Simulation summary

Calculations on Al on Zr's site next to N on O's site in monoclinic ZrO2 (P21/c) (charge -1, spin 1/2, on the O site with 3 Zr at a mean 2.09 Å, about C1 symmetry, nucleus: Zr with 6 O at 2.05 to 2.31 Å and 1 N at 2.22 Å, 2.22 Å from the atom with the most spin) with PBEsol on HSE06 geometries (remark: this charge is never the stable one; the isotropic part is numerically unsure by about 3 MHz; the isotropic part lacks core polarization) yield an isotropic ⁹¹Zr hyperfine coupling a of 12.3 MHz.